Simulation summary

Formula  Space group  Case  Functional  Remark  Classical capture barrier from the configuration-coordinate curves (electron capture at charge -1) [eV]
monoclinic HfO2  P21/c  Be on Hf's site, net spin 1 μB at charge -1 and 0 μB at charge -2  HSE06 hybrid DFT  it has rearranged away from the named sites; one charge is never the lowest (negative U); such barriers missed their lab check, and real ones can be far lower  1.41